Simulation summary

Formula, Case, Theory, Remark, Nearest N neighbour distance from the C solute [angstrom], Bader charge of the C solute [e], Carbon solute atomic volume from Voronoi analysis [Å³]
C substituting for Si at the tetragonal WSi2(110)/N-terminated TiN(111) coincidence interface, "most stable site, one solute atom per 0.71 nm², matched at 4:9 surface cells, rotated by 0.2°, TiN strained by 1.2% and 0.4%", DFT-r2SCAN, "an idealized interface, with no sites tried inside the TiN", 1.24, 0.49, 15.7